{"compound": "4H-SiC", "system": "silicon self-interstitial, 4H polytype, charge +1, spin 1/2, about C1 symmetry, nucleus: Si with 4 C at 1.82 to 2.02 Å and 1 Si at 2.36 Å, with the most spin", "method": "PBEsol on HSE06 geometries", "remark": "this charge is never the stable one; probably depends on the cell's size; sensitive to the k-mesh; rough, as it's sensitive to the k-mesh; the isotropic part lacks core polarization", "isotropic hyperfine interaction with the ²⁹Si nucleus [MHz]": -24.7, "²⁹Si anisotropic HFCC A_aniso (A∥ = A_iso + 2A_aniso) [MHz]": -5.28}
{"compound": "diamond cubic Si", "space_group": "Fd-3m, #227", "system": "cobalt interstitial, charge 0, spin 1/2, about D3d symmetry, nucleus: Si with 4 Si at 2.36 Å, 5.9 Å from the atom with the most spin, mean of 12 alike", "method": "HSE06", "remark": "not HSE06's ground state; the isotropic part lacks core polarization", "isotropic hyperfine interaction with the ²⁹Si nucleus [MHz]": 4.92, "²⁹Si anisotropic HFCC A_aniso (A∥ = A_iso + 2A_aniso) [MHz]": 0.17}